Calculations on an O atom (bonded to 3 In; 3.85 Å from the defect) at interstitial H (charge -1; as H on metal; nearest metals Zn at 1.7 Å, In at 1.8 Å, Zn at 3.0 Å, In at 3.2 Å and In at 3.3 Å) in amorphous In-Zn-O with In:Zn = 2:1 with HSE06 on r²SCAN geometries (remark: such values missed their lab check; a learned potential made the glass; usually not the lowest form at this charge) yield a NQCC C_Q for ¹⁷O of 2.82 MHz. With DFT (r2SCAN), we obtain for AlRu (Pm-3m) (sheared along [100] on (001), cell otherwise free to relax) (remark: past the first instability in r2SCAN) a true shear stress at a shear strain of 17.5% of 19.7 GPa, a true shear stress at a shear strain of 21% of 21.8 GPa, a true shear stress at a shear strain of 24.5% of 23.4 GPa, a true shear stress at a shear strain of 28% of 23.7 GPa and a true shear stress at a shear strain of 31.5% of 23.1 GPa.